Computed values

Q: What does r2SCAN+DMFT at 600 K, paramagnetic give for Cs3IrO4 (space group Pnma) (double counting: following, bands: r2scan, kelvin: 600)?
A: The DMFT local moment m_loc on long timescales is 0.00 μB and the DMFT instantaneous local magnetic moment is 1.33 μB.

Q: What does r2SCAN+DMFT at 600 K, paramagnetic give for cubic Ta3YN6 (space group Ia-3) (double counting: following, bands: r2scan, kelvin: 600)?
A: The DMFT local moment m_loc on long timescales is 0.06 μB and the DMFT instantaneous local magnetic moment is 1.42 μB.